Calculated properties

With DFT (PBEsol), we obtain for Ba3As2P (space group P-62m, No. 189) an arithmetic mean of the Voigt and Reuss shear moduli of 17.72 GPa, a Young's modulus E in the Hill approximation of 46.09 GPa, a C11 of 58.00 GPa, a C12 of 29.91 GPa and a C13 of 28.13 GPa.

With DFT (PBEsol), we obtain for InGa5N6 (space group Pmm2, No. 25) an arithmetic mean of the Voigt and Reuss shear moduli of 94.22 GPa, a Young's modulus E in the Hill approximation of 240.0 GPa, an isotropic Poisson ratio (VRH) of 0.273, a Vickers hardness (empirical model) of 14.23 GPa and a v_L (polycrystal) of 6.912 km s⁻¹.

Calculations on Al2Cu3Ir2Nb (space group P3m1, No. 156) with SevenNet-0 (machine-learned potential) yield an arithmetic mean of the Voigt and Reuss shear moduli of 23.58 GPa, a Young's modulus E in the Hill approximation of 67.51 GPa, a C11 of 201.3 GPa, a C12 of 165.4 GPa, a C13 of 116.5 GPa and a C33 of 277.1 GPa.

Calculations on Ag2MgBaAs2O8 (space group P-3, No. 147) with MACE-MPA-0 (machine-learned potential) yield an arithmetic mean of the Voigt and Reuss shear moduli of 27.95 GPa, a Young's modulus E in the Hill approximation of 74.52 GPa, a C11 of 134.0 GPa, a C12 of 78.04 GPa, a C13 of 45.29 GPa and a C33 of 90.94 GPa.

With DFT (PBEsol), we obtain for ilmenite-type ZnTiO3 (space group R-3) an arithmetic mean of the Voigt and Reuss shear moduli of 59.69 GPa, a Young's modulus E in the Hill approximation of 162.2 GPa, a C11 of 336.2 GPa, a C12 of 173.2 GPa and a C13 of 116.6 GPa.

Calculations on Sn2Mn2Lu (space group I4/mmm, No. 139) with PET-OMat-S (machine-learned potential) (remark: not the ground state) yield an arithmetic mean of the Voigt and Reuss shear moduli of 22.54 GPa, a Young's modulus E in the Hill approximation of 60.31 GPa and an isotropic Poisson ratio (VRH) of 0.338.

With MACE-MPA-0 (machine-learned potential), we obtain for ZnPd2Ni4Re (space group P-4m2, No. 115) an arithmetic mean of the Voigt and Reuss shear moduli of 82.77 GPa, a Young's modulus E in the Hill approximation of 216.3 GPa, a C11 of 278.0 GPa, a C12 of 160.9 GPa, a C13 of 145.0 GPa and a C33 of 233.0 GPa.

With SevenNet-l3i5 (machine-learned potential), we obtain for Pt2Ag3NiIr (space group Cm, No. 8) an arithmetic mean of the Voigt and Reuss shear moduli of 37.85 GPa, a Young's modulus E in the Hill approximation of 104.5 GPa, an isotropic Poisson ratio (VRH) of 0.381, a v_L (polycrystal) of 3.698 km s⁻¹, a speed of sound (shear waves, polycrystal) of 1.622 km s⁻¹ and an elastic-constant Debye temperature T_D of 216.8 K.

Calculations on Co2FeSi (space group P4/mmm, No. 123) with SevenNet-0 (machine-learned potential) (remark: doubtful: it relaxed to a cell whose proportions differ from the given one's by over 8%) yield an arithmetic mean of the Voigt and Reuss shear moduli of 77.15 GPa, a Young's modulus E in the Hill approximation of 205.0 GPa, a C11 of 256.8 GPa, a C12 of 158.9 GPa, a C13 of 178.9 GPa and a C33 of 247.1 GPa.

With SevenNet-0 (machine-learned potential), we obtain for Ti2Nb6C4AsP3 (space group Cm) an arithmetic mean of the Voigt and Reuss shear moduli of 79.42 GPa, a Young's modulus E in the Hill approximation of 209.1 GPa, an isotropic Poisson ratio (VRH) of 0.316, a v_L (polycrystal) of 6.704 km s⁻¹, a speed of sound (shear waves, polycrystal) of 3.476 km s⁻¹ and an elastic-constant Debye temperature T_D of 483.8 K.

With PET-OMat-S (machine-learned potential), we obtain for PbZnCu2S4 (space group I-42m, No. 121) an arithmetic mean of the Voigt and Reuss shear moduli of 24.13 GPa, a Young's modulus E in the Hill approximation of 64.24 GPa, an isotropic Poisson ratio (VRH) of 0.331, a v_L (polycrystal) of 4.292 km s⁻¹, a speed of sound (shear waves, polycrystal) of 2.157 km s⁻¹ and an elastic-constant Debye temperature T_D of 260.5 K.

Calculations on Li3CuCl4 (space group R3m) with PET-MAD-S 1.6+D3(BJ) (machine-learned potential) yield an arithmetic mean of the Voigt and Reuss shear moduli of 9.68 GPa, a Young's modulus E in the Hill approximation of 26.47 GPa, a C11 of 51.05 GPa, a C12 of 27.89 GPa, a C13 of 22.41 GPa and a C33 of 51.72 GPa.